Calculated properties

Formula; Case; Functional; Remark; Segregation energy at the most stable site, relative to the most stable site in bulk Cu (negative = bound) [eV]
Mn at the Σ11 (332)[1-10] STGB of Cu (fcc); solute coverage 0.83 atoms/nm²; GGA-PBEsol; the same calculation in r2SCAN missed its lab check; -0.15